Computed values

Ru6TaHf5 (space group Immm, no. 71) / r2SCAN (remark: metallic, and in good metals electrons carry most of the heat) / bulk over shear modulus 2.11 / longitudinal sound speed 5.05 km/s / transverse sound speed 2.72 km/s / mean sound speed 3.04 km/s / Debye temperature 354 K / minimum lattice thermal conductivity 0.90 W/(m K)
NiCrO5P (space group C2/c, no. 15) / r2SCAN+U shifted to the HSE06 gap / onset of direct absorption at 1 per μm 4.73 eV / calculated onset above band gap 0.76 eV / onset of direct absorption at 10 per μm 5.14 eV / direct absorption at 589 nm 0.00 per μm / efficiency of an ideal solar cell 0.5 μm thick by direct absorption 0.0 %
Cs2VBr5 (space group I4mm) / r2SCAN+U+rVV10 / electron mass (in the ab plane) 16 m_e
Pt2Ni5Co2 (space group C2/m, no. 12) / r2SCAN / states at Fermi level with spin-orbit coupling 0.94 per eV per atom / cohesive energy with spin-orbit coupling 4.76 eV/atom
C2H8AgAsF6N2 (space group Pnma, no. 62) / r2SCAN+rVV10 / electrons per atom (filled shells, Ag 4d) 9.8 / band centre from the valence band top (filled shells, Ag 4d) -1.91 eV / electrons per atom (filled shells, C 2p) 2.9 / band centre from the valence band top (filled shells, C 2p) -5.65 eV / electrons per atom (filled shells, As 4s) 0.6 / band centre from the valence band top (filled shells, As 4s) -12.13 eV
LiNaGe2F6 (space group C2/c, no. 15) / r2SCAN / hole mass (at 9° from a) 2.1 m_e / hole mass (along b) 6.1 m_e / hole mass (at 9° from the normal to the ab plane) 6.5 m_e
ZrMnSr2O6 (space group Fm-3m, no. 225) / r2SCAN+U / electrons per atom (filled shells, Mn 3d) 4.7 / band centre from the valence band top (filled shells, Mn 3d) -3.91 eV / electrons per atom (filled shells, Zr 4d) 1.9 / band centre from the valence band top (filled shells, Zr 4d) -3.27 eV / electrons per atom (filled shells, O 2p) 5.1 / band centre from the valence band top (filled shells, O 2p) -2.21 eV
HgPbCsCl5 (space group C2/c, no. 15) / r2SCAN+rVV10 / nearest neighbours (Hg–Cl) 2.50 Å / nearest neighbours (Pb–Cl) 2.78 Å / nearest neighbours (Cs–Cl) 3.36 Å
Cu5Pd4 (space group Immm, no. 71) / r2SCAN / absorption of a small sphere in water (400 to 700 nm) 20 μm²/μm³ / absorption of a small sphere in water (700 to 1350 nm) 4.5 μm²/μm³
PtMnLi3O6 (space group C2, no. 5) / r2SCAN / net moment 0.18 μB/atom
NiC6N2H4Br2 (space group Pmc21, no. 26) / r2SCAN+rVV10 / hole mass (along a) 0.39 m_e
SrScAu2Ga2 (space group P-3m1) / r2SCAN / states at Fermi level with spin-orbit coupling 0.43 per eV per atom
Mn3Se4 (space group P-1, no. 2) / r2SCAN / largest spin moment within a sphere 4.22 μB
TcRbH2Cl8 (space group P-1, no. 2) / r2SCAN+rVV10 / nearest neighbours (H–Cl) 1.30 Å / nearest neighbours (Tc–Cl) 2.31 Å / nearest neighbours (Rb–Cl) 3.27 Å
Cu7Te4 (space group P-3m1) / r2SCAN / mean Bader basin volume (Cu) 13.7 Å³ / mean Bader basin volume (Te) 30.3 Å³
GaAlSb2 (space group R3m) / GW (G0W0@r2SCAN) / calculated band gap 1.19 eV